Crystal & Space group & Case & Theory & Energy of formation [eV/atom] & measured \\
\hline
Na3YbF6 & P-31c & - & r2SCAN & -3.39 & - \\
Na$_{2}$DyScSe$_{4}$ & R$\bar{3}$m, #166 & - & r²SCAN+rVV10 & -1.91 & - \\
Th6ScHg3 & P63mc & - & r2SCAN & -0.10 & - \\
CH4O2Se & P-1 & - & r²SCAN+D4 & -0.46 & - \\
ordered Na$_{3.5}$Li$_{0.5}$GeO$_{4}$ & P1, #1 & - & r2SCAN & -1.89 & - \\
MnTi2O4 & I41/a & - & r²SCAN+U+rVV10 & -2.86 & - \\
Lu7Ir5Te8 & Amm2 & - & r2SCAN & -1.09 & - \\
CsMnTe$_{2}$ & I$\bar{4}$2d, #122 & - & PBE & -0.49 & - \\
CsAuICl2 & I4/mmm & - & r²SCAN+rVV10 & -1.11 & - \\
Ra$_{2}$ZnBi$_{2}$ & Ibam, #72 & - & r²SCAN+rVV10 & -0.84 & - \\
YTOS & I4/mmm, #139 & - & r²SCAN+rVV10 & -3.24 & - \\
La$_{2}$PtCuSb$_{4}$ & I$\bar{4}$2m, #121 & treated as non-magnetic & r2SCAN & -0.86 & - \\
(H3O)Cs3(SO4)2·H2O & P1 & - & r2SCAN & -1.60 & - \\
rhenium dioxide & P2$_{1}$/c, #14 & - & r2SCAN & -1.55 & ReO2 (phase not stated): formation enthalpy = -432.9 kJ/mol, or -1.496 eV/atom (298 K) \\
Ba$_{4}$Cu$_{3}$SnO$_{9}$ & Pm$\bar{3}$n, #223 & - & r2SCAN & -2.01 & - \\
monoclinic nickel diphosphide & - & - & r²SCANh & -0.46 & formation enthalpy = -129.3 kJ/mol, or -0.4467 eV/atom (298 K, relative to white phosphorus) \\
Tl$_{2}$Hg$_{3}$Se$_{3}$S & C2, #5 & - & r²SCAN+rVV10 & -0.32 & - \\
Sr$_{2}$Gd$_{2}$O$_{5}$ & R$\bar{3}$m, #166 & - & r2SCAN & -3.37 & - \\
Rb3Mo2Cl9 & R3m & - & r2SCAN & -1.73 & - \\
NaMn$_{3}$O$_{4}$ & Pm$\bar{3}$m, #221 & - & PBE+U & -1.87 & - \\
Pb2InTaO6 & R3 & - & r²SCANh & -2.07 & - \\
CsAgPoTe & P4/nmm, #129 & - & r²SCAN+rVV10 & -0.51 & - \\
LaNiB & P2$_{1}$3, #198 & - & PBE & -0.31 & - \\
SiIF₇ & P1̄, triclinic & - & r²SCAN+D4 & -2.50 & - \\
KCuZnTe$_{2}$ & I$\bar{4}$m2, #119 & - & PBE & -0.52 & - \\
Ni3O2(BO3) & P2/m & - & r2SCAN & -1.58 & - \\
Bi$_{3}$O$_{3}$SF & Cmc2$_{1}$, #36 & - & r²SCAN+rVV10 & -1.43 & - \\
NaLiWO$_{4}$ & I2$_{1}$2$_{1}$2$_{1}$, #24 & - & r2SCAN & -2.36 & - \\
InHfTaO$_{6}$ & P$\bar{1}$, #2 & - & r²SCANh & -2.99 & - \\
K$_{4}$SrU$_{3}$O$_{12}$ & Im$\bar{3}$m, #229 & - & r²SCAN+rVV10 & -3.06 & - \\
Ag2CdSI2 & Cmc21 & - & HSEsol & -0.45 & - \\
LaRh$_{3}$SnS$_{2}$ & R$\bar{3}$m, #166 & - & PBE & -0.85 & - \\